Computed values

Hf$_{0.5}$Zr$_{0.5}$O$_{2}$ (polar orthorhombic Pca2₁) doped with Tb on 6.25% of the cation sublattice and charge-balanced by vacancies on 1.56% of O sites, zero pressure, one Hf$_{15}$Zr$_{15}$Tb$_{2}$O$_{63}$ SQS
functional: r2SCAN+rVV10
Tb effective coordination number: 6.4
average bond length of Tb: 2.281 Å
Hf effective coordination number: 6.7
average bond length of Hf: 2.131 Å
Zr effective coordination number: 6.6
average bond length of Zr: 2.142 Å